Computed values

formula  symmetry  functional  remark  top zone-centre optical mode [cm-1]
Ag2AuAlF6  C2/m  DFT-r2SCAN  without LO-TO splitting  601